| crystal | space group | case | experiment | functional | remark | conduction band minimum below the vacuum level [eV] |
|---|---|---|---|---|---|---|
| magnesium zinc oxide (MgZn$_{3}$O$_{4}$) | P3m1 | (11-20)-oriented surface, 4.8-Å-thick slab | - | DFT (LDA) | - | 4.20 |
| γ-TaNO | - | (100)-oriented surface, 12.4-Å-thick slab | - | DFT-PBEsol | - | 4.73 |
| As$_{2}$Te$_{3}$ | - | 2D form | - | DFT-PBEsol | - | 4.15 |
| NaCl-type RbH | - | (110)-oriented surface, 12.6-Å-thick slab | - | DFT (LDA) | - | 0.82 |
| NaBiCl4 | C2/m | sheet, 1 layer | - | DFT-r2SCAN | - | 4.67 |
| gallium aluminum arsenide (GaAl$_{2}$As$_{3}$) | Imm2 | (010)-oriented surface, 12.1-Å-thick slab | - | DFT-r2SCAN | - | 4.04 |
| GaAlAsSb | P3m1 | (11-20) surface, 4.2 Å film | - | DFT-PBEsol | - | 3.86 |
| cesium gallium selenide (CsGaSe$_{3}$) | P2$_{1}$/c | (010)-oriented surface, 19.2-Å-thick slab | - | vdW-DF-cx | - | 2.22 |
| Sn$_{2}$GeSeTe$_{2}$ | P3m1 | (11-20)-oriented surface, 8.7-Å-thick slab | - | DFT-PBEsol | - | 3.98 |
| Si$_{2}$GeSn | P3m1 | (11-20)-oriented surface, slab thickness 6.2 Å, H-passivated | - | PW91 | - | 3.25 |
| hafnium zirconium oxide (HfZrO$_{4}$) | P-42$_{1}$m | (001)-oriented surface, 19.3-Å-thick slab | - | HSE06@PBE | - | 1.36 |
| WSSe | P-3m1 | sheet, 4 layers | - | DFT-HSE06 | - | 3.46 |
| cadmium mercury telluride (CdHgTe$_{2}$) | R3m | (11-20)-oriented surface, 9.2-Å-thick slab | - | DFT-HSE06 | - | 3.87 |
| gallium aluminum arsenide (GaAlAs$_{2}$) | Pmc2$_{1}$ | (010)-oriented surface, 6.9-Å-thick slab | - | PBEsol+D3(BJ) | - | 3.87 |
| hexagonal-diamond Ge | P6$_{3}$/mmc | (10-10)-oriented surface, slab thickness 10.4 Å, H-passivated | - | rSCAN | - | 3.57 |
| SnSb$_{2}$Te$_{4}$ | - | Sb-site Ti (Ti$_{Sb}$) in a sheet, 1 out of 8 | - | DFT-r2SCAN | doubtful: the run may have ended in a false, metastable or unconverged electronic or spin state | 4.20 |
| 2H-LiNbS$_{2}$ | - | (10-10)-oriented surface, 5.8-Å-thick slab | - | DFT-PBEsol | - | 4.51 |
| InAlAsSb | R3m | (11-20) surface, 8.8 Å film | - | DFT-PBE | - | 3.99 |
| MgTa2O6 | P42/mnm | (001) surface, 13.8 Å film | - | DFT-PBE | - | 4.61 |
| In2Ga4SeS5 | - | Cd substituting for Ga (site 1 of 4) in a sheet, 1 in 12 | - | DFT-PBE | doubtful | 5.71 |
| TiPBr | P3m1 | sheet, 2 layers | - | r2SCAN+D3(BJ)-ATM | doubtful | 4.14 |
| zircon-type HfSiO$_{4}$ | - | (110)-oriented surface, 9.2-Å-thick slab | - | DFT-PBEsol | - | 3.22 |
| MgZnSe2 | P3m1 | (11-20) surface, 6.1 Å film | - | DFT (LDA) | - | 3.78 |
| Ga$_{2}$SeS | P-3m1 | 2D form, 2-layer-thick film | - | vdW-DF2 | - | 4.05 |
| H2Al2S3O | - | sheet | - | DFT-PBEsol | doubtful | 3.05 |
| In3PAsSb | Imm2 | (100) surface, 8.9 Å film | - | DFT-PBEsol | - | 4.10 |
| Sn$_{2}$Pt$_{2}$S$_{7}$Se | Cm | 2D form, 1-layer-thick film | - | HSE06@PBE | doubtful | 4.47 |
| Y2O3 | - | (0001) film, about 10 Å thick, with Sc for the outermost Y | - | DFT-PBEsol | - | 1.77 |
| indium gallium phosphide (InGaP$_{2}$) | Pmn2$_{1}$ | (100)-oriented surface, 10.0-Å-thick slab | - | r2SCAN+D3(BJ) | - | 4.15 |
| 2H-GaAs | - | (11-20)-oriented surface, 8.0-Å-thick slab | GaAs (F-43m): electron affinity 4.07 eV (p-type) | DFT-HSE06 | - | 3.52 |
| GeSiO$_{4}$ | P2$_{1}$/c | (010)-oriented surface, 8.6-Å-thick slab | - | DFT (LDA) | - | 5.80 |
| scandium aluminum nitride (Sc$_{2}$AlN$_{3}$) | Immm | (001)-oriented surface, 18.5-Å-thick slab | - | DFT-PBE | - | 2.66 |